We ran DFT-r2SCAN on rhombohedral Au6 Si1 Sr2 Zn1 (#166) and found that its states at Fermi level with spin-orbit coupling is 0.36 per eV per atom.